Calculated properties

r2SCAN+rVV10 run on N-doped Pca2₁ HfO₂ with N substituting on 3.12% of the anion sublattice and compensating O vacancies on 1.56% of O sites, (111) film at +2% biaxial strain, Hf32O61N2 cell, lowest unconstrained path found for polarization reversal in 32 formula units finished: volume per cation site (at the transition state) = 33.80 Å³, computed band gap (at the transition state) = 4.2 eV
r2SCAN with HSE06 band edges run on rhombohedral BaO₃Ti (space group R3m), Mn incorporated on the Ba sublattice (Mn_Ba), under the most favourable growth conditions for the dopant, Δμ_Mn = -1.58 eV and Δμ_Ba = -4.31 eV relative to the elemental phases (remark: not converged with the cell's size; not checked against measurements) finished: formation energy with Fermi level at valence band top (charge +3) = -2.32 eV
HISS + one-dimensional multiphonon theory with HSE06 coupling run on alpha-Al2O3 (space group R-3c), F on O's site next to interstitial H, net spin 1 μB at charge +1 and 0 μB at charge 0 (remark: one charge is never the lowest (negative U); one vibration describes it poorly; such values missed their lab check badly, and real capture can be far faster) finished: direct multiphonon capture cross-section at 300 K (hole capture at charge 0) = 4.5e-19 cm²
DD-r2SCAN run on zircon-type HfO₄Si, N incorporated on the O sublattice (N_O), total magnetization (μB): 0 for q = +5, 1 for q = +4, metastable minimum for q = +4 (remark: it has rearranged away from the named sites; the same atoms are lower as another defect; a lower electronic state was found; an unsure charge correction; such values missed their lab check) finished: relaxation energy (charge +5, from the geometry of charge +4) = 3.79 eV, relaxation energy (charge +4, from the geometry of charge +5) = 0.58 eV
r2SCAN molecular dynamics run on O/Mo(110) (2×1), θ = 0.5 ML, threefold-hollow adsorption, one impact of a neutral 50 eV Ar atom, impact along the surface normal, aimed at 0.1 Å from the centre of the broadest gap between the top-lying atoms, b = 1.57 Å relative to Mo 0.1 Å below the top and b = 1.60 Å relative to Mo 0.1 Å below the top, slab at 0 K, depths from the host's highest atom, sign negative above it (remark: one trajectory, not a mean) finished: gain in potential energy (at 132 fs) = 32.75 eV, gain in potential energy (at 173.6 fs) = 24.75 eV, gain in potential energy (at 383.6 fs) = 18.34 eV
ωB97X-D3(BJ) run on gaseous Mn(CF3)(CO)4⁺, doublet, cation of: tetracarbonyl(trifluoromethyl)manganese (remark: a ground state's spin is unsure) finished: shortest Mn-C distance (center to ligand) = 1.933 Å, longest Mn-C distance (center to ligand) = 2.060 Å, smallest C-Mn-C angle = 88 degrees, largest C-Mn-C angle = 176 degrees
RPBE on rescaled r2SCAN geometries run on MoSi₂ (space group I4/mmm), P interstitial (Pᵢ), PH₃ and H₂ partial pressures of 1 bar each, compound formation neglected (remark: not checked against measurements) finished: log10 of the solubility in P atoms per host atom (100 °C) = -73.0, log10 of the solubility in P atoms per host atom (400 °C) = -40.1, log10 of the solubility in P atoms per host atom (800 °C) = -24.6
DD-r2SCAN + one-dimensional multiphonon theory with HSE06 coupling run on GaInO₄Zn (space group P2/m), Mg–vacancy defect pair (Mg_Zn–Vac_Zn), cation-ordered cell, M = 1 μB at charge +1, M = 0 μB at charge 0 (remark: one charge is never the lowest (negative U); other routes probably dominate; such values missed their lab check badly, and real capture can be far faster) finished: direct multiphonon capture cross-section at 300 K (electron capture at charge +1) = 9.5e-16 cm²
HSE06 hybrid DFT run on zinc-blende CdTe, O interstitial migration, path: the lowest for long-range travel, charge 0 (remark: a rival form or path lies close; not checked against measurements) finished: migration volume (positive if pressure raises the barrier) = -4.6 Å³, slope of the migration barrier with tensile biaxial strain in the (001) plane (minimum over orientations) = -12 meV/%, slope of the migration barrier with tensile biaxial strain in the (001) plane (maximum over orientations) = 48 meV/%, slope of the migration barrier with tensile strain under uniaxial stress along [110] (minimum over orientations) = -6 meV/%, slope of the migration barrier with tensile strain under uniaxial stress along [110] (maximum over orientations) = 32 meV/%
a mean-field microkinetic model on optB88-vdW//rev-vdW-DF2 (worse than guessing on published processes) run on HfF₄/SiCl₄/H₂ thermal ALD of HfSi on the Si-terminated HfSi(210) surface (axes b < c < a), doses: 10 Pa for 2 s then 100 Pa for 10 s then 100 Pa for 10 s, with 5 s purges (remark: this model missed its lab check; some by-products' volatility is assumed; no growth of HfSi; that may be false, as this functional puts deposition too far uphill) finished: net Hf growth per cycle (200 °C) = 0.00 atoms/nm², net Si growth per cycle (200 °C) = 0.0091 atoms/nm², net Hf growth per cycle (400 °C) = 0.00 atoms/nm², net Si growth per cycle (400 °C) = 0.00 atoms/nm²
r2SCAN ΔSCF on r2SCAN+rVV10 geometries run on bare TiN(100), surface Ti atom (bonded to 5 N, and to F of the adsorbate; level with the adsorbate-free surface's top heavy atom; one of 4 alike) beside intact adsorbed TiF4, coverage 0.86 per nm² (remark: its lab check passed, but had no case like this) finished: core-level Ti 2p3/2 binding-energy shift (relative to the substrate's own line) = 0.19 eV, initial-state part of the Ti 2p3/2 shift (relative to the substrate's own line) = 0.28 eV, final-state (screening) part of the Ti 2p3/2 shift (relative to the substrate's own line) = -0.09 eV
LAK on r2SCAN geometries run on amorphous GaZnO_x (Ga/Zn = 1/1), O atom (bonded to 1 Ga and 2 Zn at 1.84 to 1.88 Å), pristine, quenched model 3 (remark: such values missed their lab check; a learned potential made the glass) finished: quadrupole coupling C_Q of ¹⁷O = 4.53 MHz
HSE06 hybrid DFT run on near-interface O vacancy in Si₂N₂O/Si(001), 4.0 Å deep in the a-Si₂N₂O layer measured from interface 1, bonded to 2 Si (remark: one site in one model; this method missed its lab check) finished: isotropic Si-29 hyperfine coupling of the atom with the most spin (charge state +1) = -870.2 MHz
r2SCAN+rVV10 run on a-HfO₂ with F coverage of 6.7 nm⁻², surface O atom (bonded to 3 Hf, and to In of the adsorbate; 3.2 Å below the adsorbate-free surface's top heavy atom) beside intact adsorbed InMe3, coverage 0.84 × 10¹⁴ cm⁻² (remark: one small patch, and a learned potential made the glass; the surface is metastable, as it has a lower form) finished: shortest bond length O-Hf = 2.12 Å, longest bond length O-Hf = 2.18 Å, bond length O-In (to the adsorbate) = 2.35 Å
r2SCAN meta-GGA run on interstitial H in amorphous In-Sn-Zn-O with an In:Sn:Zn atomic ratio of 1:1:1, 150-atom cell, configuration 4 (remark: a learned potential made the glass; not checked against measurements; the RPA puts such levels lower in energy; the trap may ionise in a larger cell) finished: transition level below conduction band (+1/-1, between each charge's most stable site) = -1.03 eV
r2SCAN molecular dynamics run on GaN (space group P6₃mc), Ga PKA, wurtzite phase, 51.4 eV PKA bonded to 4 N, 192 atoms, T = 0 K, launched ~3° off [101̄0] and 59° off the vector to a bonded neighbor, aimed to miss the N atom 3.7 Å ahead by 0.6 Å, one MD run finished: distance of the struck atom from its site (at 651.57 fs) = 3.84 Å
rev-vdW-DF2 run on reaction Co(Me-amd)2* → Co(CH3NC(CH2)NCH3)(Me-amd)* + H* on Si-terminated CoSi2(111) precovered with 16.1 Si per nm², 1.49 nm² cell, Me-amd: N,N'-dimethylacetamidinate (remark: this method missed its lab check on clean surfaces' barriers; the clean surface was searched harder than the layer) finished: energy of the transition state less that on the clean surface, both relative to the gas = 0.91 eV
r2SCAN meta-GGA run on NiSi (space group Pnma), C interstitial (Cᵢ), other low-energy configuration (not the ground-state site), C next to 4 Si and 2 Ni, Ni host atoms pushed off lattice sites, d = 0.78 Å to nearest ideal Ni site finished: shortest C-Si distance = 1.92 Å, shortest C-Ni distance = 2.03 Å
DD-RSH-CAM run on AlAs₄In₃ (space group P4̄3m), Rh incorporated on the In sublattice (Rh_In), ordered alloy finished: zero phonon line (hole capture at charge -1) = 0.76 eV, relaxation energy (hole capture at charge -1) = 0.15 eV, mean phonon energy (hole capture at charge -1) = 21 meV, lower bound on the Huang Rhys factor (hole capture at charge -1) = 7.2, classical barrier to nonradiative capture (hole capture at charge -1) = 0.61 eV, emission peak if radiative (hole capture at charge -1) = 0.61 eV
r2SCAN meta-GGA run on cubic perovskite O₃SrTi, Mo incorporated on the Sr sublattice (Mo_Sr) (remark: the spin is unsure) finished: unpaired electrons (charge +1) = 3
B3LYP-D4/C-PCM run on transition state in the aqueous oxidation of the Ge-Ge bond of GeH(GeH3)(SiH3)-GeH3 (a cluster model of SiGe) by peracetic acid, 3 further explicit waters, etchant at 1 mol/L, one-step oxidation; at this point: 2 Ge-O bonds form, Ge-Ge breaks, O-O breaks and H transfer finished: Ge-Ge distance (bond to the leaving group) = 2.586 Å, magnitude of the imaginary frequency = 499 cm-1, Ge-O distance (forming bond) = 2.391 Å, angle between the forming bond and the bond to the leaving group = 59 degrees
PBEsol (partly with r2SCAN force constants) + T-matrix run on 4H-CSi, P incorporated on the C sublattice (P_C), 4H, C(k) site, q = +1 (remark: not checked against measurements; the defect's scattering is probably a little low; a charged defect's resonance can depend on the cell's size) finished: lowest resonant phonon-scattering frequency (sharp or broad, from the scattering phase shifts) = 6.9 THz
RPBE//r2SCAN+rVV10 run on hydroxylated bixbyite In2O3(111), with 3.4 bridging OH per nm², reaction O-H* + GaCl3 → O-GaCl2* + HCl (first ligand exchange), 1.78 nm² cell (remark: r2SCAN+rVV10 missed its lab check on barriers; other bonds change too; the saddle covers only part of the step) finished: activation barrier (from the adsorbed state) = 1.40 eV, transition-state energy (relative to the separated reactants) = 0.18 eV, reverse barrier (from an intermediate) = 1.32 eV, overall barrier (largest rise from any state to a later one, desorption included) = 1.40 eV
GGA-PBEsol run on Ru₆₅Ti₃₅ with an amorphous structure, quenched from the melt (remark: one sample is partly crystalline; a learned potential made the glass) finished: shortest distance from Ti to the nearest Ti = 2.57 Å, shortest distance from Ti to the nearest Ru = 2.30 Å, shortest distance from Ru to the nearest Ru = 2.37 Å
r2SCAN meta-GGA run on interstitial K in amorphous Sc₂O₃, charge +1 e, most stable site in each amorphous cell, cell-averaged (remark: a learned potential made the glass) finished: Bader charge of K = 0.80 e, net spin moment = 0.0 μB
rev-vdW-DF2 run on Rh(111) with no preadsorbed species, band of the bend of CH bonded to two C and Co (mixed with the C-C stretch of CH bonded to two C and Co; the 4th highest in wavenumber of 6 such; 2 modes per cell) at the reacting site after the step CoCp(CO)2 → Co(C5H5)(CO)* + CO*, 1.0 nm² surface cell (remark: such values missed their lab check in r2SCAN+rVV10; the product may have lower forms) finished: harmonic wavenumber (intensity-weighted mean) = 990 cm-1
HSE06 hybrid DFT run on rutile (O₂Ti), Mo incorporated on the Ti sublattice (Mo_Ti), charge -1, spin 3/2, about D2h symmetry, nucleus: O with 3 Ti at 1.93 to 2.02 Å, 3.48 Å from the atom with the most spin, mean of 4 alike (remark: the sign means little, as η is near 1) finished: quadrupole coupling eQVzz/h of ¹⁷O = 1.67 MHz, field-gradient asymmetry η = 0.91
PBEsol on r2SCAN+rVV10 geometries run on Ruddlesden-Popper Sr4Ti3O10 with 1 Ca for Sr in 2 formula units, stress-free, space group P1, the ideal Ruddlesden-Popper cell's axes a ≤ b (remark: not checked against measurements) finished: mean Born effective charge of Ti along a = 7.09 e, mean Born effective charge of Ti along b = 7.07 e, mean Born effective charge of Ti along c = 6.19 e, mean Born effective charge of O along a = -3.11 e, mean Born effective charge of O along b = -3.11 e, mean Born effective charge of O along c = -2.92 e
PBEsol on HSE06 geometries run on cubic Y2O3 (space group Ia-3), Fe on Y's site, charge 0, spin 5/2, on the Y site with 6 O at a mean 2.28 Å, about S6 symmetry, nucleus: O with 1 Fe at 2.13 Å and 3 Y at 2.27 to 2.32 Å, 2.13 Å from the atom with the most spin, mean of 6 alike finished: isotropic ¹⁷O hyperfine coupling a = -9.00 MHz, axial ¹⁷O hyperfine coupling b (A∥ = a + 2b) = -2.12 MHz, quadrupole coupling eQVzz/h of ¹⁷O = -2.14 MHz, net spin on the atom (in its Voronoi cell) = 0.135 electrons
ωB97M-V/SMD//B3LYP-D4 run on Hf–O bond cleavage by F⁻ in the hafnium silicate cluster model Hf(OSiH₃)₂(OH)-OSiH₃ in aqueous solution, 1 M etchant, 3 more waters treated explicitly, bond from the metal to the incoming group forms first (remark: this method missed its lab check; includes the metal's uptake of water; the metal may hold too few waters; forms with a further bridge, which can be much lower, were left out) finished: Gibbs energy of the reactant complex relative to the separated reactants (25 °C) = -38.0 kJ/mol, Gibbs energy of the first transition state relative to the separated reactants (Hf-F forms, 25 °C) = -4.0 kJ/mol, Gibbs energy of the first intermediate relative to the separated reactants (with the bond whole and a new group other than water on the metal, 25 °C) = -72.9 kJ/mol, Gibbs energy of the second transition state relative to the separated reactants (2 H transfers, 25 °C) = -32.3 kJ/mol, Gibbs energy of the second intermediate relative to the separated reactants (with the bond whole and a new group other than water on the metal, 25 °C) = -42.3 kJ/mol, Gibbs energy of the third transition state relative to the separated reactants (Hf-O breaks, 25 °C) = -9.4 kJ/mol
B3LYP-D4/C-PCM run on 2nd intermediate of water cleaving the Si–N bond of SiF₃–NHSiH₃ (cluster model, silicon nitride) in aqueous solution, 6 further explicit waters, in pure water, associative path; at this point: adduct finished: Si-N distance (bond to the leaving group) = 1.950 Å, Si-O distance (new bond) = 1.638 Å, angle between the new bond and the bond to the leaving group = 89 degrees
r2SCAN-D4/SMD//B3LYP-D4 run on splitting of the Si–Br bond in Si(SiH₃)₃–Br (a cluster mimicking Si after halogen-based etching) on reaction with HF under aqueous conditions, 1 extra explicit H2O, 1 M etchant, associative mechanism (remark: this method missed its lab check; no saddle was found, so a constrained structure stands in for it; in ωB97M-V/SMD it lies below a neighboring minimum, so is no barrier from that side) finished: Gibbs energy of the second transition state relative to the separated reactants (Si-Br breaks, 25 °C) = 32.8 kJ/mol